Computed values

Within ωB97M-V//ωB97X-D3(BJ), gaseous VEt4 (name: tetraethylvanadium) is found to have a V 3d contribution to the orbital occupied by the extra electron at the optimized anion geometry of 95 % and a root-mean-square orbital radius r_rms of the excess electron (relaxed anion) of 1.1 Å.
an intermediate of the gas-phase protolysis Pt(MeCp)(CH3)2I + HI → Pt(MeCp)(CH3)I2 + CH4 (singlet, whose only reacting bonds are the old Pt-C and the new H-C) was studied in r2SCAN-D4//ωB97X-D3(BJ) (remark: not checked against measurements), where its H(298 K) − ΣH(free reactants, 298 K) equals 81.3 kJ mol⁻¹.